| crystal | symmetry | case | method | remark | E$_{form}$ [eV/atom] |
|---|---|---|---|---|---|
| AgLaPt$_{2}$Al$_{2}$ | P$\bar{3}$m1 | - | DFT (LDA) | doubtful: it includes the strain energy of another functional's geometry | -0.86 |
| Rb4ZrTiP4 | I222 | - | DFT (LDA) | doubtful: it includes the strain energy of another functional's geometry | -0.65 |
| Ta4BC | P4/mbm | - | PET-OMat-S (machine-learned potential) | - | -0.35 |
| TlHF$_{2}$ | R$\bar{3}$m | - | DFT-PBEsol | - | -1.73 |
| TiCr$_{2}$Pt$_{9}$ | P4/mmm | - | DFT-PBEsol | - | -0.46 |
| C$_{18}$H$_{10}$I$_{2}$N$_{2}$ | P2$_{1}$/c | - | rVV10 | - | -0.07 |
| NaAlSe$_{2}$ | I$\bar{4}$2d | - | PET-OMat-S+D3(BJ) (machine-learned potential) | doubtful: it relaxed to a cell whose proportions differ from the given one's by over 8% | -1.02 |
| W$_{2}$Ru$_{4}$IrPt | C2 | C2 configuration | DFT-r2SCAN | - | -0.25 |